Calculated properties

With r²SCAN, we obtain for a neutral O vacancy in Sr3MoO6 (R-3) a ΔM_tot per vacancy of 1.99 μ_B.

Calculations on CsTh6Al7Ge2Si9 (P-6m2, hexagonal) with BEEF-vdW yield a mean atomic volume of 22.5 A^3/atom.

Calculations on Rh3Pt4As10P4 (P21/c, monoclinic) with r²SCAN yield a density of 9.07 g/cm³, an energy relative to competing phases of 42 meV atom⁻¹, a cohesive energy of the solid of 4.46 eV atom⁻¹ and a Fermi-level density of states of 0.20 per eV per atom.

With r²SCAN, we obtain for La3NiAlS7 (P63, hexagonal) a maximum local magnetic moment of 1.39 μ_B, a magnetic polarization J of 0.00 T and an E(lowest non-FM order) − E(FM) of -31 meV per magnetic atom.

Calculations on Be2SnSiAs4 (P2221) with r²SCAN+rVV10 yield a total magnetic moment per atom of 0.00 μ_B/atom.

Calculations on TlAlTeO6 (P321, trigonal) with r²SCAN yield a total magnetic moment per atom of 0.00 μ_B/atom.

With HSE06, we obtain for BaLaTi2O5N (Pmc21) a theoretical E_g (direct) of 2.53 eV, a theoretical SOC-corrected band gap of 2.50 eV, a density of 6.24 g/cm³ and an energy relative to competing phases of 36 meV atom⁻¹.

With r²SCAN, we obtain for Zr5TiNi6SiAs5 (P21/m, monoclinic) a mean atomic volume of 15.0 A^3/atom.

Calculations on InGa3Ge2S2 (C2, monoclinic) with r²SCAN yield a mean atomic volume of 23.4 A^3/atom.

With r²SCAN, we obtain for CdI2-type ZrTe2 a total magnetic moment per atom of 0.00 μ_B/atom.

With r²SCAN, we obtain for the (010) facet of Hf5Zr2N2 (C2/m, monoclinic) a surface energy σ of 1.70 J m-2.

Calculations on the (100) facet of Ni3Pd2Si5 (P21/c, monoclinic) with the study of adsorption in HSE06 (starting from r²SCAN's structures) yield a CO adsorption energy (HSE06) of -0.41 eV.

With r²SCAN, we obtain for the (210) facet of HfWSi (Pnma, orthorhombic) a work function φ of 4.50 eV.

With HSE06, we obtain for Ba2SeS (R-3m, rhombohedral) a theoretical band-gap energy of 2.92 eV.

With r²SCAN, we obtain for K3W4O12 (Im-3m, cubic) a mean atomic volume of 12.4 A^3/atom.

With r²SCAN+rVV10, we obtain for Cs2Mg25H52 (P1, triclinic) (remark: with most of the surface rearranged) a fraction of the Wulff shape covered by the predominant {hkl} family of 54 %.